Task: estimate the r²SCAN+rVV10 shifted to the HSE06 gap result for GaAlSe3 in Cmc21.
Answer: theoretical onset above band gap 0.31 eV, onset of direct absorption at 10 per μm 3.61 eV, direct absorption at 589 nm 0.00 per μm and efficiency of an ideal solar cell 0.5 μm thick by direct absorption 5.2 %

Q: What does r²SCAN+U shifted to the HSE06 gap give for RbInUBr₆ in P-31c, No. 163?
A: The theoretical onset above band gap is 0.04 eV, the onset of direct absorption at 10 per μm is 4.06 eV, the direct absorption at 589 nm is 0.00 per μm and the efficiency of an ideal solar cell 0.5 μm thick by direct absorption is 7.2 %.

Task: estimate the r²SCAN shifted to the HSE06 gap result for Ag₅AuF₈ in I-4, No. 82.
Answer: theoretical onset above band gap 0.02 eV, onset of direct absorption at 10 per μm 1.88 eV, direct absorption at 589 nm 1.5 per μm and efficiency of an ideal solar cell 0.5 μm thick by direct absorption 28.0 %

Q: What does r²SCAN+rVV10 shifted to the HSE06 gap give for K2PbThTe4 in P2/m?
A: The theoretical onset above band gap is 0.63 eV, the onset of direct absorption at 10 per μm is 2.78 eV, the direct absorption at 589 nm is 0.11 per μm and the efficiency of an ideal solar cell 0.5 μm thick by direct absorption is 11.9 %.

Q: What does r²SCAN shifted to the HSE06 gap give for LuPuO4 in P4/mmm?
A: The theoretical onset above band gap is 0.48 eV, the onset of direct absorption at 10 per μm is 2.13 eV, the direct absorption at 589 nm is 8.0 per μm and the efficiency of an ideal solar cell 0.5 μm thick by direct absorption is 19.4 %.

Task: estimate the r²SCAN+rVV10 shifted to the HSE06 gap result for LaAuSnTe₃ in Cmcm, No. 63.
Answer: theoretical onset above band gap 0.80 eV, onset of direct absorption at 10 per μm 1.54 eV, direct absorption at 589 nm 28 per μm and efficiency of an ideal solar cell 0.5 μm thick by direct absorption 10.0 %

Task: estimate the r²SCAN+rVV10 shifted to the HSE06 gap result for LaPTe in Pnma, No. 62.
Answer: theoretical onset above band gap 0.28 eV, onset of direct absorption at 10 per μm 1.72 eV, direct absorption at 589 nm 14 per μm and efficiency of an ideal solar cell 0.5 μm thick by direct absorption 23.7 %

Q: What does r²SCAN+rVV10 shifted to the HSE06 gap give for K₃Y₃ZrSe₈ in R-3m, No. 166?
A: The theoretical onset above band gap is 0.20 eV, the onset of direct absorption at 10 per μm is 3.06 eV, the direct absorption at 589 nm is 0.00 per μm and the efficiency of an ideal solar cell 0.5 μm thick by direct absorption is 12.9 %.